Calculated properties

Q: What does Boltzmann equation in r2SCAN+U give for cubic GeNi4O8Ti in F-43m (remark: without scattering by spins)?
A: The κ_L,max/κ_L,min at room temperature from the r²SCAN+U phonon BTE is 1.00, the minimum over directions of the lattice thermal conductivity κ_l at room temperature from Boltzmann transport using r2SCAN with a Hubbard U correction is 26.46 W/mK, the orientation-averaged phonon thermal conductivity at room temperature from r²SCAN+U Boltzmann transport calculations is 26.46 W/mK and the average κ_lat (r2SCAN+U, 300 K, grain size 20 nm) is 6.18 W/mK.

Task: estimate the r2SCAN+rVV10 result for cubic CuTe4Zn3 in P-43m.
Answer: density ρ 5.90 g/cc, signed distance to the hull of all other phases (positive above) 38 meV/atom, cohesion energy 2.78 eV/atom and DOS at the Fermi level 0.40 per eV per atom

Q: What does r2SCAN+U give for triclinic BiNiO3?
A: The formation energy per atom is -1.19 eV/atom.

Task: estimate the r2SCAN meta-GGA result for the (100) surface of Ba11Cd8Bi14 in C2/m (remark: perhaps lowered by a distortion).
Answer: surface energy 0.43 J m-2

Q: What does r2SCAN+U give for monoclinic CrO9P3 in Cc?
A: The K_0 is 68 GPa.

Task: estimate the the Boltzmann equation for a metal (on r2SCAN's electron-phonon coupling, with PBEsol's spin-orbit correction) result for BaPt2 in Fd-3m.
Answer: r2SCAN electron mean free path at room temperature, including any spin-orbit correction 8.4 nm, phonon-limited electrical resistivity at room temperature (r2SCAN, including any spin-orbit correction) 32.73 uOhm cm, line resistivity at 8 nm linewidth and 300 K (square cross-section, r2SCAN with any spin-orbit coupling correction) 66.4 uOhm cm, electron Drude lifetime τ_D at room temperature from r2SCAN, with spin–orbit correction if any 14.8 fs, ratio of worst-direction to best-direction resistivity in r2SCAN, after any SOC correction 1.00 and lowest principal value of ρ_e-ph at room temperature from r2SCAN with any correction for spin-orbit interaction 32.73 uOhm cm

Task: estimate the r2SCAN+rVV10 result for TaV2 Laves phase in Fd-3m.
Answer: net magnetization 0.00 Bohr magnetons per atom

Q: What does r2SCAN+U give for cubic Cd6MnO8 in Fm-3m?
A: The density ρ is 7.16 g/cc and the signed distance to the hull of all other phases (positive above) is 18 meV/atom.

Q: What does r2SCAN meta-GGA give for hexagonal AsCuLi2 in P63/mmc?
A: The density ρ is 4.27 g/cc, the signed distance to the hull of all other phases (positive above) is -15 meV/atom, the cohesion energy is 3.07 eV/atom and the DOS at the Fermi level is 0.08 per eV per atom.

Q: What does HSE06 hybrid DFT give for rhombohedral AlSeSi in R-3m?
A: The theoretical band-gap energy is 1.79 eV.

Q: What does r2SCAN+rVV10 give for orthorhombic BiLa3Te2 in Cmmm?
A: The formation energy per atom is -1.68 eV/atom.

Task: estimate the HSE06 hybrid DFT result for rhombohedral CaGeO3 in R-3m.
Answer: theoretical band-gap energy 4.72 eV

Q: What does r2SCAN meta-GGA give for orthorhombic O4SiTi in Cmmm?
A: The formation energy per atom is -3.03 eV/atom.

Task: estimate the r2SCAN meta-GGA result for the (11-4) monoclinic Ga8Tb3 surface in C2/m.
Answer: workfunction 4.11 eV

Q: What does r2SCAN meta-GGA give for the (010) surface of InGaSeS2 in Cc?
A: The surface energy is 0.36 J m-2.

Task: estimate the r2SCAN meta-GGA result for the (10-1) monoclinic ordered AgIn0.5Ga0.5O2 surface in C2/m.
Answer: surface energy 0.81 J m-2